| formula | system | method | CQ(⁷⁵As) [MHz] | Voronoi spin population of the atom [electrons] |
|---|---|---|---|---|
| zincblende GaAs | titanium-on-gallium substitution, charge -1, spin 1, about Td symmetry, nucleus: As with 3 Ga at 2.42 to 2.43 Å and 1 Ti at 2.54 Å, 2.54 Å from the atom with the most spin, mean of 4 alike | r2SCAN on HSE06 geometries | -116 | 0.013 |